Simulation summary

1. TiGeO$_3$ in R-3: r2SCAN+U+rVV10 mean Bader charge on titanium atoms 2.36 e, mean Bader charge on germanium atoms 1.39 e, mean Bader charge on oxygen atoms -1.25 e